Calculated properties

CCSD(T)//ωB97X-D3(BJ) predicts that the gas-phase ion-pair formation e⁻ + Ni(allyl)2 → Ni(allyl)⁺ + allyl⁻ + e⁻ (remark: not checked against measurements; some of this molecule's thresholds have a large triples correction) has a thermodynamic threshold energy at 0 K of 9.79 eV.
HSE06 on r2SCAN geometries gives Mg on Ga's site at the Ga core of the Lomer edge dislocation in GaP (F-43m) (Burgers vector 1/2⟨110⟩, line along ⟨110⟩, glide plane (001), core structure: 5/7 ring, one defect per 15.4 Å of line) (remark: not checked against measurements; the crystal between the cell's cores is strongly sheared) an equilibrium charge state q at the dislocation core for E$_{F}$ = E$_{VBM}$ + E$_{g}$/2 of -1 e and a ground-state charge of the defect in bulk material away from the dislocation, E$_{F}$ at the middle of the band gap of -1 e.
harmonic transition-state theory on RPBE//rev-vdW-DF2 gives scission of surface-bound CH$_{3}$OH into surface-bound CH$_{3}$ and OH on Ru(10$\bar{1}$5) predosed with O to 8.9 atoms/nm² (1.35 nm² cell) (remark: the search may have missed a lower arrangement of the layer) a log10 of the forward rate constant in s⁻¹ at 200 °C of -5.2, a log10 of the forward rate constant in s⁻¹ at 300 °C of -2.0, a log10 of the forward rate constant in s⁻¹ at 400 °C of 0.3 and a common logarithm of the reaction probability per surface collision from the gas phase at 300 °C, layer blocking not included of -16.2.
HSE06 on r2SCAN geometries predicts that an O atom (bonded to 1 Ga and 3 Zn; 3.90 Å from the defect) at interstitial H (charge -1; as a hydroxyl; nearest metals Ga at 2.2 Å, Ga at 2.2 Å, Zn at 2.4 Å, Ga at 2.9 Å and Ga at 3.1 Å) in amorphous Ga-Zn-O with Ga:Zn = 2:1 (remark: such values missed their lab check; a learned potential made the glass; metals trap two of the electrons) has a nuclear quadrupole coupling constant C_Q of ¹⁷O of -1.57 MHz.
ωB97M-V/SMD//B3LYP-D4 with no outer waters predicts that the [VO(NO$_{3}$)(H$_{2}$O)$_{4}$]⁺ cation in water (distorted octahedral, doublet, ligand bound by 1 O; ligand, in any protonation state: nitrate) has an energy of the highest occupied molecular orbital of -10.754 eV, a lowest virtual orbital energy ε$_{L}$ (possibly a diffuse state) of -0.191 eV, an implicit-solvent free energy of solvation of -409.8 kJ/mol and a dipole moment relative to the centre of mass of 19.70 D.
RPBE//r2SCAN+rVV10 gives initially bare rutile GeO2(110), after adsorbing 2.8 HF per nm² (1.07 nm² cell) (remark: sensitive to the slab's thickness) an E$_{vac}$(modified) − E$_{vac}$(unmodified), each relative to the potential deep in the slab of -0.17 eV.
r2SCAN+rVV10 predicts that the band of the O-H stretch of weakly hydrogen-bonded OH bonded to Si (one mode per cell) at the reacting site after the step O-H* + Si(nPr)(OMe)3 → O-Si(OMe)3* + C3H8 on α-cristobalite SiO2(101) with 4.9 single silanols per nm² (1.6 nm² cell) (remark: not checked against measurements; the product may have lower forms) has an I$_{IR}$ per cell (E ⊥ surface) of 8.6 km/mol.
ωB97M-V/SMD//B3LYP-D4 predicts that the second intermediate in the aqueous cleavage of the Si-C bond of SiF3-CH2OH (a cluster model of a low-k film, as made or after a plasma) by HF2⁻ (3 further explicit waters, etchant at 1 mol/L, associative path; at this point: adduct) has a Si-C Wiberg bond order (bond to the leaving group) of 0.66, an IAO partial charge of the central Si of 1.90 e and an IAO atomic charge on the departing C atom of -0.48 e.
PBEsol predicts that the band of the symmetric C-H stretch of CH3 bonded to Al (one mode per cell) at the reacting site before the step O-AlMe(OiPr)* + H2O → O-Al(OH)(OiPr)* + CH4 (earlier: AlMe2(OiPr) monomer binds at O-H and loses Me as CH4) on amorphous InGaZnO$_{4}$ with a surface OH density of 6.9 nm⁻² (1.2 nm² cell) (remark: not checked against measurements; one small patch, and a learned potential made the glass; rough, from few k-points) has an I$_{IR}$ per cell (in-plane, x + y) of 0.2 km/mol.
HSE06 ΔSCF on r2SCAN+rVV10 geometries gives an F atom (bonded to Mo, and to 2 La of the surface) of intact adsorbed MoF6 on hydroxylated hexagonal La$_{2}$O$_{3}$(0001) (10.0 OH/nm²) (coverage 0.83 per nm²) (remark: its lab check passed, but had no case like this; one of several forms of this termination; the surface is metastable, as it has a lower form; a bond of the surface opens; a little less sure, as it converged slowly) a F 1s BE (vs. E$_{vac}$ of the adsorbate-free surface, one-point calibration to experiment) of 688.17 eV.
rev-vdW-DF2 gives the band of the bend of OH bonded to two Hf (the 2nd highest in wavenumber of 7 such; one mode per cell) at the reacting site after the step O-HfCl3* + H2O → O-HfCl2(OH)* + HCl (earlier: HfCl4 binds at O-H and loses Cl as HCl) on amorphous HfO$_{2}$ with a surface OH density of 6.7 nm⁻² (1.2 nm² cell) (remark: not checked against measurements; one small patch, and a learned potential made the glass; the product may have lower forms) an I$_{IR}$ per cell (E ⊥ surface) of 0.1 km/mol.
r2SCAN gives off-center N on Si's site in Ru2Si (Pnma) (remark: not checked against measurements) a ΔE$_{f}$ relative to the most stable N site (Ru-rich limit set by E$_{f}$ = 0 for a native defect) of 0.13 eV, a ΔE$_{f}$ relative to the most stable N site (Si-rich limit set by E$_{f}$ = 0 for a native defect) of 1.51 eV and a formation energy relative to the most stable N site, at the midpoint of the chemical potential range of 0.82 eV.
LAK on r2SCAN+rVV10 geometries gives 2H-MoTe$_{2}$:Zr (P63/mmc, [Zr] = 5.4×10²⁰ cm⁻³, 4.17% of Mo sites) (bulk layered crystal, periodic array of neutral dopants, at the undoped r2SCAN+rVV10 lattice, site symmetry mm2, no spin-orbit coupling) (remark: not checked against measurements; another form is close in energy, and other methods may prefer it; the valence band edge is ill-defined) a calculated mean in-gap impurity-band position ⟨E$_{IB}$⟩ − E$_{VBM}$ (majority spin) of 0.80 eV, a calculated in-gap impurity band minimum above the VBM (majority spin) of 0.62 eV, a calculated upper edge of the majority-spin impurity band in the gap, measured from the valence band maximum of 0.89 eV, an electron occupancy of the in-gap impurity band in the majority-spin channel of 0.0 %, a Zr contribution to the majority-spin impurity band in the band gap of 1 % and a percentage of the dopant-induced majority-spin band in the gap residing on the atoms next to zirconium of 6 %.
r2SCAN+rVV10 predicts that Al,H-codoped polar orthorhombic ZrO$_{2}$ (Pca2₁) with Al on 6.25% of cation sites and H on 3.12% of anion sites (stress-free, one quasi-random Zr30Al2O62H2 cell, uniform polarization reversal through the tetragonal structure) (remark: not checked against measurements) has an activation barrier for ferroelectric switching of 45.5 meV per formula unit, an energy of the switched state referenced to the as-built state, dopants staying on the same sites of 35.7 meV per formula unit and a spontaneous polarization P$_{s}$ (half the switched charge along c) of 48.0 μC cm⁻².
r2SCAN ΔSCF on HSE06 geometries predicts that an O atom (bonded to 1 N at 1.47 Å, 1 Ga at 1.93 Å and 1 In at 2.25 Å; bonded to the added N; 1.6 Å into the amorphous InGaZnO4 from the interface) at an O vacancy with added N (charge +1; 0.3 Å into the amorphous InGaZnO4 from the interface) in a stack of amorphous InGaZnO$_{4}$ capped with amorphous SiO$_{2}$ (remark: atoms' shifts narrowly missed their lab check; one small model of the interface; includes a wider rearrangement of the stack) has an O 1s BE shift (reference: mean peak position inside the amorphous InGaZnO$_{4}$, defect absent) of 1.53 eV.
r2SCAN on HSE06 geometries gives the Fe$_{\mathrm{Zr}}$ defect in m-ZrO$_{2}$ (charge -2, spin 2, about C1 symmetry, nucleus: O with 2 Zr at 2.00 to 2.03 Å and 1 Fe at 2.15 Å, 2.15 Å from the atom with the most spin) a quadrupolar coupling constant χ of oxygen-17 of -0.37 MHz and an integrated spin magnetization in the atom's Voronoi volume of 0.061 electrons.
r2SCAN+rVV10 on rescaled r2SCAN geometries gives the Ar$_{\mathrm{i}}$ defect in AuAl$_{2}$ (Fm$\bar{3}$m) (under 1 bar of Ar, if no compound forms) (remark: not checked against measurements) a base-10 logarithm of the solid solubility of argon at 100 °C in atoms per matrix atom of -92.2, a base-10 logarithm of the solid solubility of argon at 400 °C in atoms per matrix atom of -54.0 and a base-10 logarithm of the solid solubility of argon at 800 °C in atoms per matrix atom of -36.1.
HSE06 predicts that Cd on Si's site in 4H-SiC (P63mc) (4H polytype, charge -1, spin 1/2, on the hexagonal site of Si, about C1 symmetry, nucleus: C with 4 Si at 1.87 to 1.89 Å, 6.41 Å from the atom with the most spin) has a smallest-magnitude principal value of the ¹³C hyperfine tensor of 0.98 MHz, a principal ¹³C hyperfine coupling constant of intermediate magnitude of 1.04 MHz, an A(¹³C) principal value (largest in magnitude) of 17.9 MHz and a core spin-polarisation contribution to the ¹³C Fermi contact term of -6.38 MHz.
G0W0@ωB97X-D3(BJ)//ωB97X-D3(BJ) predicts that gaseous Si(CH2tBu)F3 (name: trifluoro(neopentyl)silane) has a binding energy of occupied level 13, counted from the highest, with levels of like energy grouped of 16.3 eV, a binding energy of occupied level 14, counted from the highest, with levels of like energy grouped of 16.5 eV, a binding energy of occupied level 15, counted from the highest, with levels of like energy grouped of 17.1 eV, a binding energy of occupied level 16, counted from the highest, with levels of like energy grouped of 18.0 eV, a binding energy of occupied level 17, counted from the highest, with levels of like energy grouped of 18.5 eV and a binding energy of occupied level 18, counted from the highest, with levels of like energy grouped of 19.9 eV.
HSE06 gives the Re$_{\mathrm{Sb}}$ defect in BiSbTe$_{3}$ (P2/m) (an ordered alloy, with the pure elements as reservoirs) (remark: an unsure finite-size correction; a hybrid suits this metal reservoir poorly; not checked against measurements) a defect formation energy at mid-gap of 1.49 eV, a favored charge state for the Fermi level at the gap center of 1 e, a ΔE$_{f}$(q = +1) with the Fermi energy at the VBM of 1.17 eV and a ΔE$_{f}$(q = 0) with the Fermi energy at the VBM of 1.63 eV.
RPBE gives a 6-atom Sn cluster on bare ZrN(100) (lowest form found, unreacted with the surface) (remark: the same calculation in r2SCAN+rVV10 missed its lab check; the flat form isn't level) a binding energy per atom relative to isolated adatoms (positive = bound) of -0.11 eV, a cohesive energy per atom of the adsorbed cluster, including its bonding to the surface, vs. free atoms (positive = bound) of 2.74 eV, an energy required to break up into separate 4- and 2-atom clusters on the surface of -0.14 eV and an energy required to break up into separate 3- and 3-atom clusters on the surface of -0.20 eV.
r2SCAN+rVV10 on r2SCAN geometries gives one impact of a neutral 50 eV Ar atom on p(2×2) asymmetric-dimer model of clean Si(100) (incident along the normal, on a line that passes 1.31 Å from Si 0.7 Å below the top and 0.90 Å from Si 1.4 Å below the top, slab at 0 K) (remark: not checked against measurements; the slab is thin for this impact; not converged with the k-mesh; one trajectory, not a mean) an energy of the relaxed post-impact slab and all outgoing species at rest, relative to the initial slab plus the isolated projectile of 7.89 eV.
ωB97M-V//r2SCAN+rVV10 predicts that the reaction Al(NMe2)* + F* + HNMe2(g) → Al(NMe2)2* + HF(g) at a top Al atom (originally bonded to 5 F) on α-AlF3(11-20) (1.39 nm² cell) (remark: not checked against measurements; a state may be metastable) has an energy change on ligand uptake of 0.89 eV.
r2SCAN gives Ti-doped polar orthorhombic Hf$_{0.5}$Zr$_{0.5}$O$_{2}$ (Pca2₁) with Ti on 12.5% of cation sites ((111) film at +2% biaxial strain, one quasi-random Hf14Zr14Ti4O64 cell, single domain, axis 1 the long one and 3 along the polarization as counted from fluorite) (remark: not checked against measurements) a second-order elastic constant C44 of 75 GPa, a second-order elastic constant C55 of 9 GPa and a second-order elastic constant C66 of 81 GPa.
PBE0-D3(BJ)//ωB97X-D3(BJ) predicts that the gas-phase protolysis Rh(EtCp)(chd) + PH3 → Rh(PH2)(chd) + EtCpH (EtCpH: 1-ethylcyclopentadiene, chd: 1,3-cyclohexadiene) (remark: the same calculation in ωB97M-V missed its lab check on activation energies; the saddle lies below the separated products) has a ΔH‡ (298 K, singlet path, vs. separated reactants) of 91.4 kJ/mol.
r2SCAN predicts that the Al$_{\mathrm{Zr}}$ defect in ordered Hf$_{0.5}$Zr$_{0.5}$O$_{2}$ (Pc) (net spin 1 μB at charge 0 and 0 μB at charge -1) (remark: the same atoms are lower as another defect) has a ΔQ (0/-1) of 2.75 amu^½ Å and a maximum atomic displacement between charge states 0 and -1 of 0.18 Å.
RPBE//rev-vdW-DF2 gives the reaction SiH3CH3* → CH3* + SiH3* on Si-terminated MnP-type RhSi(011) (axes b < a < c) precovered with 8.8 Cl per nm² (1.58 nm² cell) (remark: a pose with a barely broken bond is lower; an adsorbed state may be short-lived; the saddle has no imaginary mode on a rigid slab; the reactant is unbound in this method, so this means little) a reaction barrier measured from the adsorbed reactant of 2.06 eV.
r2SCAN gives an O atom (neighbours Ga at 1.85 Å (which has 4 O), In at 2.07 Å (6 O), In at 2.14 Å (6 O)) in amorphous In-Ga-Zn oxide (In:Ga:Zn = 3:1:1) (defect-free, quenched sample 5) (remark: not checked against measurements; a learned potential made the glass) an initial-state oxygen 1s core-electron binding energy minus its mean value in the film without defects of 0.25 eV.
r2SCAN+rVV10//rev-vdW-DF2 predicts that the reaction Rh(hfac)(CO)2* → Rh(CF3C(O)CC(CF3)O)(CO)2* + H* on Rh(111) precovered with 10.2 Si per nm² (1.57 nm² cell, hfac: hexafluoroacetylacetonate) (remark: the same calculation in rev-vdW-DF2 missed its lab check on clean surfaces' barriers; the surface itself rearranges; the barrier may be too high, as the path starts above the reactants' lowest state; the slab's lower magnetic state isn't used) has a reaction barrier measured from the adsorbed reactant of 0.75 eV.
ωB97X-D3(BJ) gives the gas-phase silylation Ni(CH2CHCH2)Cp + Si2Cl6 → Ni(SiCl3)Cp + SiCl3CH2CHCH2 a Si-C distance (new bond, second product) of 1.85 Å, a Mayer bond index for the Si-C bond formed in the second product of 1.10 and a Hirshfeld charge of the silicon atom in the second product of 0.36 e.
r2SCAN gives Br at the Σ9 symmetric tilt boundary with GB plane (114) and tilt axis [1$\bar{1}$0] in bcc Mo (one solute atom per 0.84 nm²) (remark: only its sign was checked against measurements) a Rice-Wang strengthening energy per solute atom (positive = strengthening, negative = embrittling), solute in its most stable site on either fracture surface of -4.85 eV and a change in work of separation per unit area (solute at its most stable site on either fracture surface) of -0.92 J m⁻².
HSE06//r2SCAN+rVV10 predicts that the reaction HF(g) → HF(surface, split or whole) on fluorinated bixbyite Y$_{2}$O$_{3}$(111) (3.1 bridging F/nm²) after adsorption of 1.0 HF/nm² (1.94 nm² cell) (remark: not checked against measurements) has an average ΔE of reaction over the coverage range from zero to the present coverage of -2.20 eV and a coverage-averaged reaction energy, 0.5 nm⁻² → this coverage of -2.32 eV.